DFT results

| compound | symmetry | case | theory | result |
|---|---|---|---|---|
| MgLu2S3 | P-3m1 | - | DFT (r2SCAN) | C33 152.6 GPa; C44 67.64 GPa; Poisson's ratio (Hill) 0.271; longitudinal wave speed cL in a polycrystal 4.845 km s⁻¹; transverse acoustic velocity vT in polycrystalline form 2.715 km s⁻¹; Debye temperature ΘD from the average sound velocity 337.8 K |
| Os4Ni5 | I4/mmm | - | DFT (r2SCAN) | C33 473.9 GPa; C44 177.1 GPa; Poisson's ratio (Hill) 0.301; longitudinal wave speed cL in a polycrystal 5.455 km s⁻¹; transverse acoustic velocity vT in polycrystalline form 2.909 km s⁻¹; Debye temperature ΘD from the average sound velocity 420.6 K |
| Li2RaSiSe4 | I-42m | with the lattice vectors of Li2RaGeSe4 | DFT-PBEsol | C33 45.14 GPa; C44 16.11 GPa; Poisson's ratio (Hill) 0.281; longitudinal wave speed cL in a polycrystal 3.468 km s⁻¹; transverse acoustic velocity vT in polycrystalline form 1.913 km s⁻¹; Debye temperature ΘD from the average sound velocity 214.4 K |
| TlYbS2 | P63/mmc | with the lattice vectors of CsYbS2 | hybrid DFT (HSE06) | C33 62.43 GPa; C44 8.48 GPa; Poisson's ratio (Hill) 0.257; longitudinal wave speed cL in a polycrystal 2.853 km s⁻¹; transverse acoustic velocity vT in polycrystalline form 1.631 km s⁻¹; Debye temperature ΘD from the average sound velocity 178.1 K |
| RhPtAg2Al4 | P4mm | - | DFT-PBEsol | C33 146.3 GPa; C44 64.19 GPa; Poisson's ratio (Hill) 0.417 |
| TaWAl10 | P312 | - | hybrid DFT (HSE06) | C33 277.4 GPa; C44 105.7 GPa; Poisson's ratio (Hill) 0.190; longitudinal wave speed cL in a polycrystal 6.811 km s⁻¹; transverse acoustic velocity vT in polycrystalline form 4.213 km s⁻¹; Debye temperature ΘD from the average sound velocity 553.7 K |
| VCrCo6 | P-6m2 | - | DFT (r2SCAN) | C33 561.7 GPa; C44 126.5 GPa; Poisson's ratio (Hill) 0.273; longitudinal wave speed cL in a polycrystal 7.311 km s⁻¹; transverse acoustic velocity vT in polycrystalline form 4.088 km s⁻¹; Debye temperature ΘD from the average sound velocity 622.3 K |
| Hf3Si2 | P4/mbm | - | DFT-PBEsol | C33 206.5 GPa; C44 125.1 GPa; Poisson's ratio (Hill) 0.226; longitudinal wave speed cL in a polycrystal 5.065 km s⁻¹; transverse acoustic velocity vT in polycrystalline form 3.013 km s⁻¹; Debye temperature ΘD from the average sound velocity 382.1 K |
| AgScS2 | P3m1 | - | hybrid DFT (HSE06) | C33 119.9 GPa; C44 13.91 GPa; Poisson's ratio (Hill) 0.351; longitudinal wave speed cL in a polycrystal 4.882 km s⁻¹; transverse acoustic velocity vT in polycrystalline form 2.340 km s⁻¹; Debye temperature ΘD from the average sound velocity 283.8 K |
| RbGaHf2O6 | P4/mmm | - | DFT-PBEsol | C33 392.6 GPa; C44 49.74 GPa; Poisson's ratio (Hill) 0.274; longitudinal wave speed cL in a polycrystal 6.129 km s⁻¹; transverse acoustic velocity vT in polycrystalline form 3.418 km s⁻¹; Debye temperature ΘD from the average sound velocity 466.3 K |
| ZrNiGa | P63/mmc | - | DFT-PBEsol | C33 132.3 GPa; C44 66.08 GPa; Poisson's ratio (Hill) 0.336; longitudinal wave speed cL in a polycrystal 5.166 km s⁻¹; transverse acoustic velocity vT in polycrystalline form 2.569 km s⁻¹; Debye temperature ΘD from the average sound velocity 344.6 K |
| TlRbLa2O4 | P-6m2 | - | DFT-PBEsol | C33 99.88 GPa; C44 16.10 GPa; Poisson's ratio (Hill) 0.332; longitudinal wave speed cL in a polycrystal 4.042 km s⁻¹; transverse acoustic velocity vT in polycrystalline form 2.026 km s⁻¹; Debye temperature ΘD from the average sound velocity 253.7 K |
| Al3Se2S | P3m1 | - | rev-vdW-DF2 | C33 35.48 GPa; C44 9.15 GPa; Poisson's ratio (Hill) 0.248 |
| CaMgGa2Al | I-4m2 | - | DFT-PBEsol | C33 132.8 GPa; C44 46.69 GPa; Poisson's ratio (Hill) 0.198; longitudinal wave speed cL in a polycrystal 5.547 km s⁻¹; transverse acoustic velocity vT in polycrystalline form 3.403 km s⁻¹; Debye temperature ΘD from the average sound velocity 408.2 K |
| Hf3Ga2 | P4/mbm | on the lattice of Hf3Si2 | DFT-PBEsol | C33 215.8 GPa; C44 122.3 GPa; Poisson's ratio (Hill) 0.264; longitudinal wave speed cL in a polycrystal 4.787 km s⁻¹; transverse acoustic velocity vT in polycrystalline form 2.712 km s⁻¹; Debye temperature ΘD from the average sound velocity 345.4 K |
| BaSrCl4 | P4/mmm | - | GAM | C33 61.29 GPa; C44 5.83 GPa; Poisson's ratio (Hill) 0.353; longitudinal wave speed cL in a polycrystal 3.823 km s⁻¹; transverse acoustic velocity vT in polycrystalline form 1.824 km s⁻¹; Debye temperature ΘD from the average sound velocity 193.0 K |
| Y5P | R-3m | - | DFT-PBEsol | C33 77.77 GPa; C44 21.28 GPa; Poisson's ratio (Hill) 0.273; longitudinal wave speed cL in a polycrystal 4.153 km s⁻¹; transverse acoustic velocity vT in polycrystalline form 2.322 km s⁻¹; Debye temperature ΘD from the average sound velocity 249.7 K |
| Nb3TiC2Ge2 | P3m1 | - | hybrid DFT (HSE06) | C33 312.2 GPa; C44 161.0 GPa; Poisson's ratio (Hill) 0.287; longitudinal wave speed cL in a polycrystal 6.676 km s⁻¹; transverse acoustic velocity vT in polycrystalline form 3.649 km s⁻¹; Debye temperature ΘD from the average sound velocity 503.9 K |
| ScTi3N4 | P63/mmc | - | DFT (r2SCAN) | C33 533.4 GPa; C44 177.1 GPa; Poisson's ratio (Hill) 0.223; longitudinal wave speed cL in a polycrystal 10.04 km s⁻¹; transverse acoustic velocity vT in polycrystalline form 5.995 km s⁻¹; Debye temperature ΘD from the average sound velocity 920.4 K |
| NbRuCo | P63/mmc | - | DFT-PBEsol | C33 465.7 GPa; C44 76.38 GPa; Poisson's ratio (Hill) 0.321; longitudinal wave speed cL in a polycrystal 6.317 km s⁻¹; transverse acoustic velocity vT in polycrystalline form 3.245 km s⁻¹; Debye temperature ΘD from the average sound velocity 455.4 K |
| Zr5Si2C3 | R-3m | - | DFT-PBEsol | C33 304.6 GPa; C44 133.9 GPa; Poisson's ratio (Hill) 0.225; longitudinal wave speed cL in a polycrystal 7.383 km s⁻¹; transverse acoustic velocity vT in polycrystalline form 4.400 km s⁻¹; Debye temperature ΘD from the average sound velocity 585.1 K |
| Pd6HfGe4 | P-6m2 | on the lattice of Ni6HfGe4 | DFT (r2SCAN) | C33 483.4 GPa; C44 127.8 GPa; Poisson's ratio (Hill) 0.399; longitudinal wave speed cL in a polycrystal 6.426 km s⁻¹; transverse acoustic velocity vT in polycrystalline form 2.631 km s⁻¹; Debye temperature ΘD from the average sound velocity 377.5 K |
| Zn2SnTe3 | P-3m1 | - | hybrid DFT (HSE06) | C33 89.48 GPa; C44 28.38 GPa; Poisson's ratio (Hill) 0.287; longitudinal wave speed cL in a polycrystal 3.662 km s⁻¹; transverse acoustic velocity vT in polycrystalline form 2.001 km s⁻¹; Debye temperature ΘD from the average sound velocity 224.1 K |
| LaRuCoSi2 | I-4m2 | - | DFT (r2SCAN) | C33 139.8 GPa; C44 93.91 GPa; Poisson's ratio (Hill) 0.224; longitudinal wave speed cL in a polycrystal 5.823 km s⁻¹; transverse acoustic velocity vT in polycrystalline form 3.472 km s⁻¹; Debye temperature ΘD from the average sound velocity 445.2 K |